amorphous InGaZnO4, O atom (bonded to 2 Ga and 2 Zn; 3.40 Å from the defect) at interstitial H (charge -1; as a hydroxyl; nearest metals Zn at 2.4 Å, Ga at 2.6 Å, In at 2.6 Å, In at 2.9 Å and Zn at 3.2 Å); LAK on r2SCAN geometries (remark: such values missed their lab check; a learned potential made the glass; it may ionize in a larger cell; metals trap two of the electrons, and in HSE06 such forms are almost never as stable as charge +1; includes a lasting rearrangement of the glass); quadrupole coupling C_Q of ¹⁷O 1.83 MHz